Simulation summary

r2SCAN+rVV10 run on Cmce KO(010) covered by Fm-3m BaSe(100) finished: work of separation = 0.772 J/m², shortest distance across = 2.64 Å, interface dipole = 1.47 eV
r2SCAN+rVV10 run on Fm-3m Cu(100) covered by P6/mmm AlB₂(0001), coincidence cell 3 finished: work of separation = 3.32 J/m², shortest distance across = 2.41 Å, contact potential = -0.130 eV
r2SCAN+rVV10 run on Pm-3m TiRu(110) on Fd-3m Bi2Sn2O7(110) (remark: this method failed a lab check: work of separation) finished: work of separation = 2.95 J/m²
r2SCAN+rVV10 run on Immm Ti₃B₄(001) covered by P6₃/mmc Mg(0001), coincidence cell 2 finished: work of separation = 1.86 J/m², shortest distance across = 2.84 Å, contact potential = -0.0156 eV
r2SCAN+rVV10 run on P2/c YTaO₄(010) covered by I4₁/amd HfSiO₄(110) finished: work of separation = 1.28 J/m², shortest distance across = 2.04 Å, interface dipole = 0.332 eV
r2SCAN+rVV10 run on I-4 ZnGa₂S₄(100) covered by Pmmn RuB₂(110) (remark: this method failed a lab check: work of separation) finished: work of separation = 1.16 J/m²
r2SCAN+rVV10 run on I4/mmm Ba₄Sb₂O(001) covered by P2₁/m Zn₃Mo₂O₉(001) finished: work of separation = 1.13 J/m², shortest distance across = 2.53 Å, interface dipole = -0.342 eV
r2SCAN+rVV10 run on Im-3m Na(110) on Cmc21 Zn2PN3(100) (remark: this method failed a lab check: work of separation) finished: work of separation = 0.771 J/m²